[G0W0@r2SCAN] As3 Sn4 [No. 220]: G0W0 quasiparticle lifetime of electrons 2 eV above the Fermi level = 11.1 fs, G₀W₀ IMFP for 2 eV electrons = 5.6 nm, G₀W₀ IMFP for 5 eV electrons = 1.05 nm, G0W0 quasiparticle lifetime of holes 2 eV below the Fermi level = 7.9 fs, inelastic scattering length of holes at 2 eV in the G0W0 approximation = 3.8 nm
[r2SCAN0] Ba2SiO4 [I4/mmm]: calculated smallest valence-to-conduction band separation at the same k-point = 5.67 eV, ρ = 6.33 g/cm³, signed distance to the hull of all other phases (positive above) = 373 meV/atom [experiment: Ba2SiO4 (Pnma): density 5.48 g/cm³ (Eu2+-activated phosphor)]
[Boltzmann equation in r2SCAN, with Hf's mass set to 96] Hf1 Mo1 Sb4 [No. 8], temperature: 300, mass of: Hf, mass: 96.0 (remark: without scattering by electrons): κl,b (300 K, BTE, r2SCAN, mass substitution on one element) = 7.20 W/mK, κL along c at 300 K (r2SCAN BTE, mass of one atomic species changed) = 7.66 W/mK
[r2SCAN] Ru3Si7 [Im-3m]: hyperbolic window width ΔE = 0.00 eV, chroma C* = 12, CIE L* = 59.7, a* (+ red, − green) = 4, b* value = -11, minimum plasma energy over polarizations = 2.99 eV